First-principles data

compound, symmetry, system, method, remark, result
wurtzite ZnS, P63mc, "+3% biaxial strain in the (0001) plane, other dimensions held", PBEsol, -, energy relative to the unstrained structure 16.46 meV/atom; average in-plane stress (tensile positive) 4.944 GPa
PbTiO3, P4mm, +3% biaxial strain in the (001) plane, PET-OMAD-S (machine-learned potential), -, energy relative to the unstrained structure 11.28 meV/atom; average in-plane stress (tensile positive) 5.336 GPa
L12 Ag3Mg, Pm-3m, biaxially strained by -0.8% in the (001) plane, PET-OMat-S (machine-learned potential), -, energy relative to the unstrained structure 0.551 meV/atom; average in-plane stress (tensile positive) -0.621 GPa
zinc-blende GaAs, F-43m, -0.5% uniaxial strain along [110], GFN1-xTB (tight binding), -, energy relative to the unstrained structure 0.156 meV/atom; stress along the uniaxial loading direction (positive for tension) -0.402 GPa
trigonal GeSi3, P3m1, biaxially strained by -2% in the (0001) plane, GFN1-xTB (tight binding), -, energy relative to the unstrained structure 10.52 meV/atom; average in-plane stress (tensile positive) -3.830 GPa
cubic TaKO3, Pm-3m, "-4.5% [001] uniaxial strain, lateral dimensions fixed", rVV10, -, energy relative to the unstrained structure 41.01 meV/atom; stress along the uniaxial loading direction (positive for tension) -24.01 GPa
periclase (MgO), -, uniaxial strain ε = +1.6% along [001], PET-OMAD-S (machine-learned potential), -, energy relative to the unstrained structure 1.738 meV/atom; stress along the uniaxial loading direction (positive for tension) 3.608 GPa
rutile GeO2, P4_2/mnm, biaxially strained by +1.5% in the (100) plane, LDA, -, energy relative to the unstrained structure 4.456 meV/atom; average in-plane stress (tensile positive) 5.213 GPa
tetragonal InLiO2, -, "+2% (001) biaxial strain, out-of-plane dimension fixed", PET-OMAD-S (machine-learned potential), -, energy relative to the unstrained structure 8.363 meV/atom; average in-plane stress (tensile positive) 5.716 GPa
δ-Ni2Al3, -, uniaxial strain ε = +3% along [0001], PW91, doubtful, energy relative to the unstrained structure 9.729 meV/atom
cubic BaF2, Fm-3m, -3% biaxial strain in the (111) plane, r2SCAN+rVV10, -, energy relative to the unstrained structure 13.21 meV/atom; average in-plane stress (tensile positive) -3.425 GPa
Ti2CGe MAX phase, -, uniaxial strain ε = -0.75% along [0001], MACE-MPA-0 (machine-learned potential), -, energy relative to the unstrained structure 0.382 meV/atom; stress along the uniaxial loading direction (positive for tension) -1.211 GPa
zinc-blende BP, F-43m, +2.4% uniaxial strain along [111], PBE, -, energy relative to the unstrained structure 8.051 meV/atom; stress along the uniaxial loading direction (positive for tension) 9.091 GPa
BN, F-43m, +3% biaxial strain in the (001) plane, PET-OMat-S+D3(BJ) (machine-learned potential), -, energy relative to the unstrained structure 26.90 meV/atom; average in-plane stress (tensile positive) 23.82 GPa
Ta2NbN3, R32, "+3.6% biaxial strain in the (0001) plane, other dimensions held", r²SCAN, -, energy relative to the unstrained structure 68.32 meV/atom; average in-plane stress (tensile positive) 26.18 GPa
C, Fd-3m, -1% biaxial strain in the (001) plane, PET-MAD-S 1.6 (machine-learned potential), -, energy relative to the unstrained structure 4.052 meV/atom; average in-plane stress (tensile positive) -11.56 GPa
hexagonal La2O3, -, "+1% [11-20] uniaxial strain, lateral dimensions fixed", PET-MAD-S 1.6 (machine-learned potential), -, energy relative to the unstrained structure 0.969 meV/atom; stress along the uniaxial loading direction (positive for tension) 1.874 GPa
cubic ZnTe, F-43m, biaxially strained by -0.5% in the (111) plane, CHGNet 0.3.0 (machine-learned potential), -, energy relative to the unstrained structure 0.200 meV/atom; average in-plane stress (tensile positive) -0.216 GPa
delafossite GaCuO2, R-3m, uniaxial strain ε = +1.2% along [0001], PET-OMat-S+D3(BJ) (machine-learned potential), -, energy relative to the unstrained structure 2.057 meV/atom; stress along the uniaxial loading direction (positive for tension) 4.895 GPa
rocksalt BaSe, -, biaxially strained by +2% in the (001) plane, SevenNet-0+D3(BJ) (machine-learned potential), -, energy relative to the unstrained structure 8.156 meV/atom; average in-plane stress (tensile positive) 1.730 GPa
B3 AlP, -, biaxially strained by +1.2% in the (001) plane, r²SCAN, -, energy relative to the unstrained structure 2.487 meV/atom; average in-plane stress (tensile positive) 1.614 GPa
tetragonal B2NP, P-4m2, uniaxial strain ε = -1% along [001], GFN1-xTB (tight binding), -, energy relative to the unstrained structure 1.080 meV/atom; stress along the uniaxial loading direction (positive for tension) -3.883 GPa
MgZnO2, R3m, "+2.25% uniaxial strain along [11-20], other dimensions held", PBE+D3, -, energy relative to the unstrained structure 3.781 meV/atom; stress along the uniaxial loading direction (positive for tension) 4.281 GPa
tetragonal ZnMg2O3, I4/mmm, biaxially strained by +1.5% in the (001) plane, rigid-ion Morse (force field), -, energy relative to the unstrained structure 4.043 meV/atom; average in-plane stress (tensile positive) 4.429 GPa
2H-SnS2, P-3m1, "+1.6% biaxial strain in the (0001) plane, other dimensions held", PBE+D3(BJ), -, energy relative to the unstrained structure 5.035 meV/atom; average in-plane stress (tensile positive) 2.357 GPa
tetragonal B2NAs, P-4m2, biaxially strained by -2% in the (001) plane, PET-OMat-S (machine-learned potential), -, energy relative to the unstrained structure 8.569 meV/atom; average in-plane stress (tensile positive) -6.879 GPa
tetragonal SiS2, -, "-4.5% (001) biaxial strain, out-of-plane dimension fixed", PBE, -, energy relative to the unstrained structure 16.41 meV/atom; average in-plane stress (tensile positive) -2.626 GPa
tetragonal LiBGeO4, I-4, biaxially strained by +1.6% in the (001) plane, PET-OMat-S (machine-learned potential), -, energy relative to the unstrained structure 2.046 meV/atom; average in-plane stress (tensile positive) 2.002 GPa
hcp Zn, P63/mmc, +1.2% uniaxial strain along [11-20], r²SCAN, "doubtful: the k-mesh, or the interpolation on it, may be too coarse", energy relative to the unstrained structure 1.086 meV/atom; stress along the uniaxial loading direction (positive for tension) 2.160 GPa
rhombohedral AlScN2, R3m, "+1.6% [1-100] uniaxial strain, lateral dimensions fixed", PET-MAD-S 1.6 (machine-learned potential), -, energy relative to the unstrained structure 2.865 meV/atom; stress along the uniaxial loading direction (positive for tension) 4.493 GPa
trigonal GaInP2, P3m1, uniaxial strain ε = +3.6% along [0001], PW91, -, energy relative to the unstrained structure 12.01 meV/atom; stress along the uniaxial loading direction (positive for tension) 4.570 GPa
rhombohedral ZnMgSe2, R-3m, +2.25% shear deformation between [11-20] and [0001], r²SCAN, -, energy relative to the unstrained structure 0.994 meV/atom; τ 0.708 GPa